Simulation summary

crystal	symmetry	system	theory	remark	result
SiF$_{2}$N(CH$_{3}$)$_{2}$/Ti$_{5}$Si$_{3}$(0001) with mixed Si/Ti termination	-	-	rev-vdW-DF2	this method missed its lab check; the program warned about an electronic state	formation energy referenced to gas-phase CH$_{4}$, NH$_{3}$, SiH$_{4}$, HF and H$_{2}$ -3.53 eV
o-hafnia	Pca2$_{1}$	yttrium-hydrogen pair (Y$_{Hf}$–H$_{i}$), charge state +1, total spin 1/2, approximate point group C1	PBEsol on HSE06 geometries	the electron may be partly the host's own	total spin population on the H atoms 0.00 electrons; total spin population on the Hf atoms -0.03 electrons; total spin population on the O atoms 1.03 electrons; total spin population on the Y atoms 0.00 electrons
amorphous Ga2O3	-	Ga atom (bonded to 4 O; 3.31 Å from the defect) at an O vacancy holding one H (charge +1; as H on metal; the missing O was bonded to 3 Ga; nearest metals Ga at 1.7 Å, Ga at 2.1 Å, Ga at 2.3 Å, Ga at 3.3 Å and Ga at 3.3 Å)	r2SCAN	such values missed their lab check; a learned potential made the glass	⁷¹Ga quadrupolar coupling constant C_Q -16.6 MHz; η (EFG) 0.10
IGZO	P2/m	nitrogen-vacancy pair (N$_{O}$–V$_{In}$), Ga and Zn ordered in rows, charge -1, spin 1/2, on the In site with 6 O at a mean 2.19 Å and the O site with 1 Ga and 3 In at a mean 2.15 Å, about C1 symmetry, nucleus: In with 6 O at 2.08 to 2.31 Å, 3.11 Å from the atom with the most spin	PBEsol on HSE06 geometries	this charge is never the stable one; the isotropic part lacks core polarization	¹¹⁵In isotropic hyperfine constant 20.9 MHz; b(¹¹⁵In) (A∥ = a + 2b) 2.27 MHz
amorphous Ga-Zn oxide (Ga:Zn = 5:1)	-	O atom (bonded to 3 Ga; 3.76 Å from the defect) at interstitial H (charge +1; as a hydroxyl; nearest metals Ga at 2.5 Å, Ga at 2.6 Å, Ga at 3.1 Å, Ga at 3.4 Å and Ga at 3.5 Å)	r2SCAN	not checked against measurements; a learned potential made the glass; without the cell's charged background, about 0.2 eV higher per unit of positive charge; with the core hole its sign may differ	initial-state O 1s core-level binding energy shift relative to the O average in the defect-free film 0.07 eV; defect-induced initial-state shift in the O 1s binding energy of the same atom 0.27 eV
gaseous ClF5	-	name: chlorine pentafluoride	G0W0@ωB97X-D3(BJ)//ωB97X-D3(BJ)	-	ionisation energy of occupied level 1, counted from the highest, degenerate levels grouped 13.4 eV; ionisation energy of occupied level 2, counted from the highest, degenerate levels grouped 15.2 eV; ionisation energy of occupied level 3, counted from the highest, degenerate levels grouped 16.0 eV; ionisation energy of occupied level 4, counted from the highest, degenerate levels grouped 16.6 eV; ionisation energy of occupied level 5, counted from the highest, degenerate levels grouped 17.1 eV; ionisation energy of occupied level 6, counted from the highest, degenerate levels grouped 18.4 eV
2-atom Pd cluster on TiN(111) terminated by a complete O layer at the positions of the next N layer	-	lowest-energy geometry found, no chemical reaction with the support	RPBE	the same calculation in r2SCAN+rVV10 missed its lab check; this method wrongly makes the bulk metal magnetic; an idealized termination	formation energy per atom relative to the bulk metal 2.11 eV
amorphous 2:3:1 indium-gallium-zinc oxide	-	O atom (of a hydroxyl; neighbours Ga at 1.90 Å (which has 5 O), In at 2.09 Å (6 O); H at 0.983 Å; 0.98 Å from the defect) at interstitial H (charge +1; as a hydroxyl; nearest metals Ga at 2.5 Å, Ga at 2.6 Å, Ga at 2.6 Å, Zn at 2.7 Å and In at 2.8 Å)	LAK on r²SCAN geometries	such values missed their lab check; a learned potential made the glass	¹⁷O QCC (C_Q) 6.43 MHz; η (EFG) 0.72
CH$_{3}$ adsorbate on gamma-TiAl(110) (Al termination) precovered with Br at 7.3 nm⁻²	-	surface cell area 1.37 nm²	rev-vdW-DF2	the surface itself rearranges; an adsorbed state may be short-lived; the layer has a lower arrangement that the search missed; may include a further rebuilding of the surface	net QTAIM charge on the adsorbate -0.69 e; adsorption-induced work function change -0.10 eV; wavenumber of the stiffest harmonic adsorbate mode 3009 cm^-1
β-Si$_{3}$N$_{4}$(0001) surface with 6.0 NH$_{2}$/nm² and 6.0 NH/nm²	-	reaction N-H* + N-B(NH2)2* → (N)2B(NH2)* + NH3 (condensation; following N-H* + BCl3 → N-BCl2* + HCl and then N-BCl2* + NH3 → N-BCl(NH2)* + HCl and then N-BCl(NH2)* + NH3 → N-B(NH2)2* + HCl; the grafted B is bonded to one NH of the surface), 1.50 nm² supercell	RPBE//r²SCAN+rVV10	not checked against measurements; includes a rearrangement after desorption	desorption energy E$_{des}$ of the gaseous product -0.78 eV
tungsten mononitride	Pm$\bar{3}$m	C bound to the W vacancy, C adjacent to 5 W, counting the cost of creating the vacancy, diamond as C source, pure W as sink for the removed atom	RPBE on rescaled r²SCAN geometries	not checked against measurements	solution energy without ZPE correction 2.94 eV
MFM capacitor at 0 V (ferroelectric: Pca21 Hf$_{0.5}$Zr$_{0.5}$O$_{2}$ (111), both electrodes: Pt (111))	-	6 cation planes thick, ordered alloy, fcc Pt strained to fit the film, abrupt single-domain model, polarization counted from cubic fluorite, with La in place of all the outermost cations and 1/2 O removed for each outermost cation at its top interface, polarized toward the top interface, at the interface that the polarization points toward	r²SCAN+rVV10	not checked against measurements; an electrode reconstructed	number of contacts per unit area between film O and electrode Pt atoms 4.4 per nm²; shortest O(film)–Pt(electrode) distance 2.05 Å; mean contact distance d(O_film–Pt_electrode) 2.07 Å; number of contacts per unit area between film La and electrode Pt atoms 42.0 per nm²; shortest La(film)–Pt(electrode) distance 2.94 Å; mean contact distance d(La_film–Pt_electrode) 3.61 Å
HfZrO4	Pc	C on O's site next to Ga on Hf's site, polar orthorhombic phase, Hf and Zr in alternate (001) planes, charge 0, spin 1/2, on the O site with 2 Hf and 1 Zr at a mean 2.11 Å, about C1 symmetry, nucleus: O with 2 Zr at 2.03 to 2.16 Å and 1 Hf at 2.07 Å, 2.7 Å from the atom with the most spin	HSE06	this charge is never the stable one	site-projected net spin of p character (PAW sphere) 0.022 electrons
Si dangling bond (backed by two N and one O) with added S near the interface of SiO2 on Si3N4	-	0.7 Å into the a-Si$_{3}$N$_{4}$ from interface 2	HSE06	one site in one model; shallow levels aren't counted; a lower structure may be missing	preferred charge state for a Fermi level at the valence band top of amorphous Si$_{3}$N$_{4}$ 0.00 e; thermodynamically stable charge state for E$_{F}$ at the a-Si$_{3}$N$_{4}$ CBM -1 e
first transition state in the aqueous cleavage of the Si-N bond of Si(OSiH3)(NH2)2-NHSiH3 (a cluster model of silicon oxynitride) by HF2⁻ with NH4⁺	-	3 further explicit waters, etchant at 1 mol/L, its parts already together, associative path; at this point: Si-F forms	B3LYP-D4/C-PCM	-	internuclear distance of the scissile Si–N bond to the leaving group 1.699 Å; magnitude of the imaginary wavenumber 84 cm^-1; bond-forming Si–F distance 2.501 Å; entering group–reaction centre–leaving group angle 79 deg
θ-tantalum mononitride	P$\bar{6}$m2	sulfur-vacancy pair (S$_{N}$–V$_{N}$), most stable configuration on the diffusion path	r2SCAN	not checked against measurements	on-site magnetic moment of the solute 0.0 μB; total magnetization change on defect formation 1.5 μB
rock salt GaN with As on 2.08% of the anion sites	-	relaxed lattice, Ga$_{48}$N$_{47}$As simulation cell	r²SCAN+rVV10	the same calculation in HSE06 missed its lab check	theoretical band gap E$_{g}$ (counting any defect levels) 0.58 eV
Ge(100)-p(2×2) with tilted dimers and no adsorbates	-	reaction Ti(OiPr)4 → Ti(OiPr)3* + OiPr* (dissociative adsorption), 1.28 nm² surface cell	r²SCAN+rVV10	-	d(Ti-Ge) of the new bond, product 2.59 Å; d(O-Ge) of the new bond, product 1.81 Å
amorphous 2:1:3 indium-gallium-zinc oxide	-	O atom (bonded to 1 In, 1 Ga and 1 Zn; 3.21 Å from the defect) at an O vacancy holding one H (charge -1; as H on metal; the missing O was bonded to 1 Ga and 3 Zn; nearest metals Ga at 1.8 Å, Zn at 1.9 Å, Zn at 2.5 Å, Zn at 2.9 Å and Zn at 3.3 Å)	r2SCAN	not checked against measurements; a learned potential made the glass; it may ionize in a larger cell; metals trap two of the electrons, and in HSE06 such forms are almost never as stable as charge +1; without the cell's charged background, about 0.2 eV higher per unit of positive charge; with the core hole its sign may differ	initial-state O 1s core-level binding energy shift relative to the O average in the defect-free film -0.07 eV; defect-induced initial-state shift in the O 1s binding energy of the same atom -0.16 eV
diamond cubic Si	Fd-3m	Sn on Si's site next to interstitial Cr, charge +1, spin 5/2, about C2v symmetry, nucleus: Sn with 4 Si at 2.52 to 2.61 Å and 1 Cr at 2.84 Å, part of the defect, 2.84 Å from the atom with the most spin	r²SCAN on HSE06 geometries	-	Voronoi spin population of the atom 0.054 electrons
reaction intermediate of WOF$_{4}$ + Al(C$_{2}$H$_{5}$)$_{3}$ → WO(C$_{2}$H$_{5}$)F$_{3}$ + Al(C$_{2}$H$_{5}$)$_{2}$F (ligand exchange, gas phase)	-	singlet spin state, old bonds retained alongside the new	r²SCAN-D4//ωB97X-D3(BJ) (ωB97X-V for some structures)	not checked against measurements	relative enthalpy ΔH at 298 K (isolated reactants taken as zero) -73.2 kJ/mol
zinc blende gallium antimonide	-	interstitial palladium (Pd$_{i}$)	DD-RSH-CAM	-	d$_{NN}$(Pd–Ga) at q = 0 2.53 Å
Pb substituting for Au at the Σ7 (321)[-111] symmetric tilt grain boundary in fcc Au	-	one Pb atom per 0.32 nm² of boundary, pulled along its normal at 0 K with the lateral lattice held, 44-site bicrystal 5.1 Å across at its narrowest with boundaries 12 Å apart, strain counted from the clean bicrystal's length, tension positive	r2SCAN	-	normal stress at 12% elongation 5.7 GPa; normal stress at 15% elongation 6.7 GPa; normal stress at 18% elongation 5.7 GPa
gas-phase reaction RhCp(CO)(NCMe) → RhCp(NCMe) + CO	-	NCMe: acetonitrile	a collision-limit estimate on ωB97M(2)//PBE0-D3(BJ)	not checked against measurements	log10 of the upper-bound first-order rate constant (s⁻¹) in the high-pressure limit at 300 °C -2.1; log10 of the upper-bound first-order rate constant (s⁻¹) in the high-pressure limit at 400 °C 1.0